DFT results

the gas-phase reaction As(OEt)3 → As(OH)(OEt)2 + C2H4 was studied in transition-state theory on r2SCAN-D4//PBE0-D3(BJ) (remark: not checked against measurements), where its log10 k∞ (s⁻¹) at 200 °C equals -12.4, its log10 k∞ (s⁻¹) at 300 °C equals -7.9 and its log10 k∞ (s⁻¹) at 400 °C equals -4.7.
Within transition-state theory on ωB97M-V//PBE0-D3(BJ), the gas-phase reaction GaH2(NHtBu) → GaH + tBuNH2 (remark: not checked against measurements) is found to have a log10 k∞ (s⁻¹) at 200 °C of -14.3, a log10 k∞ (s⁻¹) at 300 °C of -9.4 and a log10 k∞ (s⁻¹) at 400 °C of -6.0.
Within transition-state theory on PBE0-D3(BJ), the gas-phase reaction Nb(NEt2)5 → NbH(NEt2)4 + EtN=CHMe (remark: not checked against measurements) is found to have a log10 k∞ (s⁻¹) at 200 °C of -3.0, a log10 k∞ (s⁻¹) at 300 °C of -0.1 and a log10 k∞ (s⁻¹) at 400 °C of 1.9.
the gas-phase reaction BiH2Br → BiH + HBr was studied in transition-state theory on ωB97M-V (remark: not checked against measurements; spin-contaminated; the products need a change of spin), where its log10 k∞ (s⁻¹) at 200 °C equals -1.3, its log10 k∞ (s⁻¹) at 300 °C equals 1.4 and its log10 k∞ (s⁻¹) at 400 °C equals 3.2.
the gas-phase reaction HfCl3(NHiPr) → HfHCl3 + HN=CMe2 was studied in transition-state theory on ωB97M-V//PBE0-D3(BJ) (remark: not checked against measurements; the saddle lies below the separated products), where its log10 k∞ (s⁻¹) at 200 °C equals -4.0, its log10 k∞ (s⁻¹) at 300 °C equals -0.8 and its log10 k∞ (s⁻¹) at 400 °C equals 1.3.
Within transition-state theory on CCSD(T)//PBE0-D3(BJ), the gas-phase reaction MoO2(NMe2)2 → MoO2H(NMe2) + MeN=CH2 (remark: not checked against measurements) is found to have a log10 k∞ (s⁻¹) at 200 °C of -8.6, a log10 k∞ (s⁻¹) at 300 °C of -4.8 and a log10 k∞ (s⁻¹) at 400 °C of -2.1.
the gas-phase reaction GeCl3(NHiPr) → GeCl3(NH2) + propene was studied in transition-state theory on CCSD(T)//PBE0-D3(BJ) (remark: not checked against measurements), where its log10 k∞ (s⁻¹) at 200 °C equals -18.6, its log10 k∞ (s⁻¹) at 300 °C equals -13.0 and its log10 k∞ (s⁻¹) at 400 °C equals -9.0.
the gas-phase reaction S(OiPr)2 → S(OH)(OiPr) + propene was studied in transition-state theory on r2SCAN-D4//PBE0-D3(BJ) (remark: not checked against measurements), where its log10 k∞ (s⁻¹) at 200 °C equals -6.1, its log10 k∞ (s⁻¹) at 300 °C equals -2.5 and its log10 k∞ (s⁻¹) at 400 °C equals 0.0.
the gas-phase reaction TiCl3(NEtMe) → TiCl3(NHMe) + C2H4 was studied in transition-state theory on PBE0-D3(BJ) (remark: not checked against measurements), where its log10 k∞ (s⁻¹) at 200 °C equals -18.9, its log10 k∞ (s⁻¹) at 300 °C equals -13.2 and its log10 k∞ (s⁻¹) at 400 °C equals -9.1.
Within transition-state theory on ωB97M(2)//PBE0-D3(BJ), the gas-phase reaction Ga(NEtMe)3 → GaH(NEtMe)2 + MeN=CHMe (remark: not checked against measurements) is found to have a log10 k∞ (s⁻¹) at 200 °C of -5.7, a log10 k∞ (s⁻¹) at 300 °C of -2.5 and a log10 k∞ (s⁻¹) at 400 °C of -0.2.
Within transition-state theory on PBE0-D3(BJ), the gas-phase reaction TiCl3(OiPr) → TiCl3(OH) + propene (remark: not checked against measurements) is found to have a log10 k∞ (s⁻¹) at 200 °C of -8.4, a log10 k∞ (s⁻¹) at 300 °C of -4.5 and a log10 k∞ (s⁻¹) at 400 °C of -1.7.
Within transition-state theory on PBE0-D3(BJ), the gas-phase reaction Si(vinyl)(OMe)3 → SiH(OMe)3 + C2H2 (remark: not checked against measurements) is found to have a log10 k∞ (s⁻¹) at 200 °C of -28.8, a log10 k∞ (s⁻¹) at 300 °C of -21.4 and a log10 k∞ (s⁻¹) at 400 °C of -16.2.